MnScInF6 (P312) was studied in HSE, where its electronic dielectric constant equals 2.42, its real part of the refractive index equals 1.55, its refractive index anisotropy (Δn) equals 0.010, its normal-incidence reflectivity from ε∞ equals 0.047 and its electronic polarizability equals 12.0 Å³ per formula unit.